Computed values

Q: What does DFT (r2SCAN) give for WP2 (Cmc21) (+1% biaxial strain in the (100) plane)?
A: The longest distance from P to its first shell of neighbours is 2.172 Å and the strain normal to the (100) plane is -0.594 %.

Task: estimate the DFT (r2SCAN) result for niobium phosphide (NbP2) (C2/m, No. 12) (+0.5% equibiaxial strain in (001)).
Answer: longest distance from P to its first shell of neighbours 2.916 Å and strain normal to the (001) plane -0.326 %

Task: estimate the hybrid DFT (HSE06) result for KRbMg3GeP4 (P2, No. 3) (+2.4% [001] uniaxial strain).
Answer: longest distance from P to its first shell of neighbours 2.676 Å and mean transverse strain -0.607 %